GaAl3BP5 (R3m) (+2% (0001) biaxial strain, out-of-plane dimension fixed) was studied in DFT (r2SCAN), where its average distance from each atom to its closest neighbor equals 2.273 Å, its d_min(P–first shell) equals 1.962 Å and its largest P–ligand distance in the first coordination shell equals 2.386 Å.

Pb3SnSe3Te (R3m) (-3% (0001) biaxial strain, out-of-plane dimension fixed) was studied in DFT (r2SCAN), where its average distance from each atom to its closest neighbor equals 3.024 Å, its d_min(Pb–first shell) equals 3.025 Å and its largest Pb–ligand distance in the first coordination shell equals 3.178 Å.

Na2PH (I4mm) (on the lattice of Na2AsH) was studied in DFT (r2SCAN), where its average distance from each atom to its closest neighbor equals 2.005 Å and its avg. 1NN shell distance (P site) equals 1.437 Å.

Within DFT (r2SCAN), GaAl2P2Sb (Imm2) (on the lattice of GaAl2P2As) is found to have an average distance from each atom to its closest neighbor of 2.367 Å and an avg. NN distance at the Sb site (4 neighbors) of 2.530 Å.

Within DFT (r2SCAN), BaSeBr (Immm) (on the lattice of BaSBr) is found to have an average distance from each atom to its closest neighbor of 2.971 Å and an avg. 1NN shell distance (Se site) of 2.406 Å.

HfTiSi (P4/nmm) (uniaxially strained by +2.4% along [110], zero transverse strain) was studied in DFT (r2SCAN), where its average distance from each atom to its closest neighbor equals 2.696 Å, its d_min(Hf–first shell) equals 2.751 Å and its largest Hf–ligand distance in the first coordination shell equals 2.812 Å.

Hf3Se (Cmcm) (on the lattice of Ti3Se) was studied in DFT (r2SCAN), where its average distance from each atom to its closest neighbor equals 2.585 Å and its avg. 1NN shell distance (Hf site) equals 2.846 Å.

Pb4GeSn3 (Amm2) (-2.4% biaxial strain in the (010) plane, other dimensions held) was studied in DFT (r2SCAN), where its average distance from each atom to its closest neighbor equals 2.779 Å, its d_min(Pb–first shell) equals 2.761 Å and its largest Pb–ligand distance in the first coordination shell equals 2.950 Å.

Tl2MgSiS4 (I-42m) (on the lattice of K2MgSiS4) was studied in hybrid DFT (HSE06), where its average distance from each atom to its closest neighbor equals 2.440 Å and its avg. NN distance at the Tl site (14 neighbors) equals 3.476 Å.

Within DFT (r2SCAN), ZnSe (zinc selenide) ([110]–[001] shear strain: +1.12%) is found to have an average distance from each atom to its closest neighbor of 2.449 Å, a d_min(Zn–first shell) of 2.449 Å and a largest Zn–ligand distance in the first coordination shell of 2.457 Å.

Within DFT (r2SCAN), VB2 (vanadium diboride) (R-3m) (in the WB2 lattice) is found to have an average distance from each atom to its closest neighbor of 1.955 Å and an avg. NN distance at the V site (8 neighbors) of 2.312 Å.

CsKPdGe2 (P-6m2) (+2% (10-10) biaxial strain, out-of-plane dimension fixed) was studied in hybrid DFT (HSE06), where its average distance from each atom to its closest neighbor equals 2.805 Å, its d_min(Cs–first shell) equals 3.493 Å and its largest Cs–ligand distance in the first coordination shell equals 3.519 Å.

Within DFT (r2SCAN), YScAs2 (R-3m) (on the lattice of YScSb2) is found to have an average distance from each atom to its closest neighbor of 3.001 Å and an avg. NN distance at the As site (6 neighbors) of 3.027 Å.

La2NCl (R-3m) (on the lattice of La2CCl) was studied in DFT (r2SCAN), where its average distance from each atom to its closest neighbor equals 2.759 Å and its avg. NN distance at the N site (6 neighbors) equals 2.607 Å.

Within DFT (r2SCAN), Sc2GaN3 (Immm) (+2.4% biaxial strain in the (001) plane, other dimensions held) is found to have an average distance from each atom to its closest neighbor of 2.205 Å, a d_min(Ga–first shell) of 2.191 Å and a largest Ga–ligand distance in the first coordination shell of 2.300 Å.

IrAsTe (P2_13) (in the IrSbTe lattice) was studied in DFT (r2SCAN), where its average distance from each atom to its closest neighbor equals 2.647 Å and its avg. NN distance at the As site (4 neighbors) equals 2.640 Å.

CaRuNiSi2 (I-4m2) (in the CaRuPtSi2 lattice) was studied in DFT (r2SCAN), where its average distance from each atom to its closest neighbor equals 2.534 Å and its avg. NN distance at the Ni site (4 neighbors) equals 2.372 Å.

YZnAsO (P4/nmm) (in the YZnPO lattice) was studied in DFT (r2SCAN), where its average distance from each atom to its closest neighbor equals 2.369 Å and its avg. NN distance at the As site (4 neighbors) equals 2.512 Å.

ordered YSc0.5Ga0.5N2 (Pmmm) (in the Y2ScInN4 lattice) was studied in hybrid DFT (HSE06), where its average distance from each atom to its closest neighbor equals 2.358 Å and its avg. NN distance at the Ga site (6 neighbors) equals 2.365 Å.

Within DFT (r2SCAN), HfTi2B6 (P6/mmm) (in the HfZr2B6 lattice) is found to have an average distance from each atom to its closest neighbor of 2.037 Å and an avg. NN distance at the Ti site (12 neighbors) of 2.531 Å.

Within DFT (r2SCAN), NbIrSi (F-43m) (on the lattice of NbCoSi) is found to have an average distance from each atom to its closest neighbor of 2.423 Å and an avg. NN distance at the Ir site (8 neighbors) of 2.423 Å.

Within DFT (r2SCAN), Fr2RhF5 (P4/mmm) (-3% (001) biaxial strain, out-of-plane dimension fixed) is found to have an average distance from each atom to its closest neighbor of 2.264 Å, a d_min(Rh–first shell) of 1.976 Å and a largest Rh–ligand distance in the first coordination shell of 2.031 Å.

Ir5Al3 (Cmmm) (on the lattice of Pt5Al3) was studied in DFT (r2SCAN), where its average distance from each atom to its closest neighbor equals 2.645 Å and its avg. 1NN shell distance (Ir site) equals 2.767 Å.

Within DFT (r2SCAN), Li2TlAs (Fm-3m) (in the Li2TlSb lattice) is found to have an average distance from each atom to its closest neighbor of 3.046 Å and an avg. NN distance at the As site (8 neighbors) of 3.046 Å.